Calculated properties

formula, space group, case, functional, remark, result
Mo3WN4, P-6m2, +0.8% uniaxial strain along [11-20], PET-OMat-S (machine-learned potential), without LO-TO splitting, maximum zone-center phonon frequency (no LO-TO splitting) 598 1/cm
CaZnAgIn intermetallic, "F-43m, No. 216", -, DFT (PBEsol), -, volume 20.2 Å³/atom
AlGa2B2N5, "R3m, No. 160", -, PET-OMat-S (machine-learned potential), without LO-TO splitting, maximum zone-center phonon frequency (no LO-TO splitting) 1153 1/cm
In2GaP3 (indium gallium phosphide), "Cmc2_1, No. 36", -, PET-MAD-S 1.6 (machine-learned potential), -, ΔEf -0.40 eV/atom